tetragonal SrO₂ (001)/cubic Ge (100) junction; r2SCAN+rVV10 with HSE06 band edges; valence offset (film less substrate): -1.15 eV; conduction offset (film less substrate): 2.88 eV
tetragonal MgGeAs₂ (101)/monoclinic Te₂O₅ (001) junction; r2SCAN+rVV10 with HSE06 band edges; valence offset (film less substrate): 2.02 eV; conduction offset (film less substrate): 0.199 eV
cubic BN (110)/orthorhombic BaCO₃ (101) junction; r2SCAN+rVV10 with HSE06 band edges; valence offset (film less substrate): 1.15 eV; conduction offset (film less substrate): 0.675 eV
rhombohedral GeTe (11-20)/cubic Gd₂O₃ (110) junction; r2SCAN+rVV10 with HSE06 band edges (remark: 4f levels left out); valence offset (film less substrate): 3.22 eV; conduction offset (film less substrate): -1.47 eV
orthorhombic Au₂O₃ (010)/orthorhombic Ta₃N₅ (001) junction; r2SCAN+rVV10 with HSE06 band edges; valence offset (film less substrate): -1.02 eV; conduction offset (film less substrate): -0.752 eV
trigonal CaMg₂Sb₂ (0001)/trigonal Cs₂PtC₂ (11-20) junction; r2SCAN+rVV10 with HSE06 band edges; valence offset (film less substrate): 0.327 eV; conduction offset (film less substrate): -0.0128 eV
hexagonal SrIn₂P₂ (10-10)/rhombohedral Ca₂PI (10-14) junction; r2SCAN+rVV10 with HSE06 band edges; valence offset (film less substrate): 2.10 eV; conduction offset (film less substrate): 0.775 eV
cubic Si (100)/tetragonal BaWO₄ (001) junction; r2SCAN+rVV10 with HSE06 band edges; valence offset (film less substrate): 4.31 eV; conduction offset (film less substrate): -0.788 eV
P2/c ScNbO4(110) on Cmc21 Si2N2O(110), fit 2; r2SCAN+rVV10 with HSE06 band edges; valence offset (film less substrate): -1.41 eV; conduction offset (film less substrate): -2.92 eV
GaSe (0001) [P6₃/mmc]/TiO₂ (110) [P4₂/mnm] junction; r2SCAN+rVV10 with HSE06 band edges; valence offset (film less substrate): 2.55 eV; conduction offset (film less substrate): 0.972 eV
monoclinic YTaO₄ (001)/trigonal SiO₂ (10-10) junction; r2SCAN+rVV10 with HSE06 band edges; valence offset (film less substrate): 1.40 eV; conduction offset (film less substrate): -0.832 eV
Fm-3m GeTe(110) on I41/amd HfSiO4(100); r2SCAN+rVV10 with HSE06 band edges; valence offset (film less substrate): 4.69 eV; conduction offset (film less substrate): -2.32 eV
P42/mnm MgF2(101) on Pnma GeS(100); r2SCAN+rVV10 with HSE06 band edges; valence offset (film less substrate): -5.55 eV; conduction offset (film less substrate): 2.39 eV
monoclinic SrBi₂O₄ (100)/trigonal Tm₂O₂S (01-11) junction; r2SCAN+rVV10 with HSE06 band edges (remark: 4f levels left out); valence offset (film less substrate): -0.402 eV; conduction offset (film less substrate): -1.00 eV
cubic ZnSe (111)A/trigonal Pr₂O₂Se (0001) junction; r2SCAN+rVV10 with HSE06 band edges (remark: 4f levels left out); valence offset (film less substrate): 0.362 eV; conduction offset (film less substrate): -0.299 eV
cubic Cu₃TaSe₄ (110)/cubic MgAl₂O₄ (110) junction; r2SCAN+rVV10 with HSE06 band edges; valence offset (film less substrate): 3.58 eV; conduction offset (film less substrate): -1.30 eV